Simulation summary

At the r2SCAN+D3(BJ) level, C4H10N2O4 [Pccn, No. 56] ((010) biaxial strain, ε = +1%) shows a CBM effective mass of 2.94 m_0. According to r2SCAN, MgZnMo2O8 [P2] has a CBM effective mass of 1.45 m_0. At the r2SCAN level, monoclinic strontium aluminate (-1.5% (100) biaxial strain, out-of-plane dimension fixed) shows a CBM effective mass of 0.43 m_0. At the LDA level, NaZrPO5 [C2/c, No. 15] ((001) biaxial strain, ε = +3.6%) (remark: doubtful) shows a CBM effective mass of 1.45 m_0. At the PBEsol level, wurtzite-stannite copper cadmium germanium sulfide (uniaxial [001] strain of +0.8%) shows a CBM effective mass of 0.10 m_0. At the r2SCAN level, GeSi5 [P2/c, No. 13] ((001) biaxial strain, ε = +1%) shows a CBM effective mass of 0.29 m_0. At the LDA level, C18H4F4N4S4 [P-1, No. 2] (remark: doubtful) shows a CBM effective mass of 2.88 m_0. According to r2SCAN, Sc3InN4 [C2/c, No. 15] (+3% (001) biaxial strain, out-of-plane dimension fixed) has a CBM effective mass of 0.45 m_0.